First-principles data

* TiN (Fm-3m), interstitial Cd: RPBE on r2SCAN geometries (remark: not checked against measurements; it pushes an atom of Ti off its site) solution energy (against bulk Cd) 13.65 eV
* amorphous In-Ga-O with In:Ga = 1:2, O atom (bonded to 2 In and 2 Ga; 3.54 Å from the defect) at an O vacancy with one H 2.7 Å away (charge -1; as H on metal; the missing O was bonded to 1 In and 2 Ga; the metals nearest to the vacant site are Ga at 0.8 Å, In at 2.3 Å, Ga at 2.8 Å, Ga at 3.2 Å and Ga at 3.5 Å): DFT-r2SCAN (remark: not checked against measurements; a learned potential made the glass; metals trap two of the electrons, and in HSE06 such forms are almost never as stable as charge +1; without the cell's charged background, about 0.2 eV higher per unit of positive charge; with the core hole its sign may differ) initial-state O 1s binding-energy shift (relative to its element's mean in the defect-free film) 0.24 eV, initial-state O 1s binding-energy shift (relative to the same atom without the defect) -0.16 eV
* monoclinic HfO2(001) hydroxylated to 7.6 bridging OH/nm², reaction O-H* + O-BCl2* → (O)2BCl* + HCl (later ligand exchange; following O-H* + BCl3 → O-BCl2* + HCl; the grafted B is bonded to two O of the surface), computational cell spanning 1.06 nm^2: r2SCAN+rVV10 (remark: the saddle covers only part of the step; so low a frequency is only rough) lower bound on the transition state's imaginary frequency 89 cm-1
* intermediate in the aqueous cleavage of the Si-Si bond of SiF3-SiH3 (a cluster model of silicon) by acid hydrolysis with H3O⁺, 3 further explicit waters, etchant at 1 mol/L, associative path; at this point: adduct: ωB97M-V/SMD//B3LYP-D4 Si-Si Wiberg bond order (bond to the leaving group) 0.90, intrinsic atomic orbital charge on the central Si 1.64 e, intrinsic atomic orbital charge on the leaving Si 0.30 e, Si-O Wiberg bond order (new bond) 0.65
* the reaction AlH3(N(CH3)3)* → AlH2(N(CH3)3)* + H* on Rh(111) precovered with 1.3 hfac per nm², 1.57 nm² cell, hfac: hexafluoroacetylacetonate: optB88-vdW//rev-vdW-DF2 (remark: the same calculation in rev-vdW-DF2 missed its lab check on clean surfaces' barriers) energy of the transition state relative to the gas-phase reactant -4.49 eV
* hydrogen-terminated silicon (110) surface with a single hydrogen atom on every outermost silicon atom, ordered monolayer of the alkene C10H20 (Si-H* + R-CH=CH2 → Si-CH2CH2R*, R = octyl), molecules packed at 3.19 per nm², 2 to a cell: optB88-vdW on rev-vdW-DF2 geometries (remark: not checked against measurements) reaction energy per molecule (from the uncoated surface and the gas, negative if favourable) -2.18 eV
* amorphous Ga-Zn-O with Ga:Zn = 2:1, O atom (bonded to 2 Ga and 1 Zn; 2.98 Å from the defect) at interstitial H (charge -1; as H on metal; nearest metals Ga at 1.6 Å, Zn at 1.8 Å, Ga at 2.9 Å, Ga at 3.2 Å and Zn at 3.2 Å): HSE06 on r2SCAN geometries (remark: such values missed their lab check; a learned potential made the glass; usually not the lowest form at this charge) quadrupole coupling C_Q of ¹⁷O 5.15 MHz
* alpha-quartz SiO2, defect pair of a magnesium substitutional on silicon and an oxygen monovacancy, spin-polarized, total moment 1 μB at charge state -1 and 0 μB at charge state -2, not the lowest-energy structure but a metastable one at charge state -2: DFT-r2SCAN (remark: such energies were too low in their lab check) vertical emission energy if radiative (electron capture at charge -1) 0.30 eV, vertical photoionization energy (electron release from charge -2) 3.68 eV, vertical emission energy if radiative (hole capture at charge -2) 2.92 eV, vertical photoionization energy (hole release from charge -1) 6.31 eV